DFT results

When perovskite LiNiH$_3$ is calculated with GGA-PBEsol, the magnetic moment is 0.00 Bohr magnetons per atom. When Pd<sub>5</sub>SmZn<sub>2</sub> in I4/mmm, no. 139 is calculated with r2SCAN meta-GGA (remark: 4f moments left out), the magnetic moment is 0.00 Bohr magnetons per atom. When LiNbZn6 in Fm-3m is calculated with r2SCAN meta-GGA (remark: the magnetic order is undecided), the magnetic moment is 0.04 Bohr magnetons per atom. When KNbSe$_2$ in P2$_1$/m is calculated with r2SCAN+rVV10, the magnetic moment is 0.00 Bohr magnetons per atom. When Mo4P3Te2 in R-3m is calculated with r2SCAN+D4, the magnetic moment is 0.00 Bohr magnetons per atom. We ran GGA-PBEsol on Ag$_3$In$_8$Ga in P422 and found that its magnetic moment is 0.00 Bohr magnetons per atom. When K$_4$BeSb$_2$ in R$\bar{3}$m is calculated with r2SCAN+rVV10, the magnetic moment is 0.00 Bohr magnetons per atom. When LiCuS$_2$ in Pnnm is calculated with r2SCAN meta-GGA, the magnetic moment is 0.00 Bohr magnetons per atom. We ran r2SCAN+U+rVV10 on NiGaAlO$_4$ in Imma and found that its magnetic moment is 0.00 Bohr magnetons per atom. When MgHgAu$_4$O$_8$ in P2/c is calculated with r2SCAN meta-GGA, the magnetic moment is 0.00 Bohr magnetons per atom. We ran r2SCAN meta-GGA on TiNb$_3$ in Immm and found that its magnetic moment is 0.00 Bohr magnetons per atom. We ran r2SCAN meta-GGA on TaWB2 in Pmc21 and found that its magnetic moment is 0.00 Bohr magnetons per atom. When CsTlGe$_2$Te$_4$ in P2$_1$/c is calculated with r2SCAN+rVV10, the magnetic moment is 0.00 Bohr magnetons per atom. We ran r2SCAN meta-GGA on Cu$_2$FeSiSe$_4$ in I$\bar{4}$2m and found that its magnetic moment is 0.00 Bohr magnetons per atom. We ran r2SCAN0 on SrB$_2$O$_4$ in Pbcn and found that its magnetic moment is 0.00 Bohr magnetons per atom. When HfTi$_2$ in P6/mmm is calculated with r2SCAN meta-GGA, the magnetic moment is 0.00 Bohr magnetons per atom. When Zn$_2$NCl in Pna2$_1$ is calculated with r2SCAN meta-GGA, the magnetic moment is 0.00 Bohr magnetons per atom. When CsCoGe$_2$O$_6$ in P$\bar{3}$1m is calculated with r2SCAN+U, the magnetic moment is 0.00 Bohr magnetons per atom. When CaSi$_2$ in P6$_3$/mmc is calculated with r2SCAN meta-GGA, the magnetic moment is 0.00 Bohr magnetons per atom. We ran r2SCAN meta-GGA on Sr8Zr2Ta19Fe19Co2Sb21S8 in P3m1 (remark: the magnetic order is undecided) and found that its magnetic moment is 0.00 Bohr magnetons per atom. We ran r2SCAN+rVV10 on CuGaGe$_2$P$_4$ in P$\bar{4}$2m and found that its magnetic moment is 0.00 Bohr magnetons per atom. When Sc$_5$As$_4$Se in I4/m is calculated with r2SCAN meta-GGA, the magnetic moment is 0.00 Bohr magnetons per atom. We ran r2SCAN+U on Mn$_3$Ta$_6$O$_{11}$ in P$\bar{3}$m1 (remark: the magnetic order is undecided) and found that its magnetic moment is 0.00 Bohr magnetons per atom. We ran r2SCAN meta-GGA on Ta$_7$Rh$_6$B$_8$ in P6/m and found that its magnetic moment is 0.00 Bohr magnetons per atom.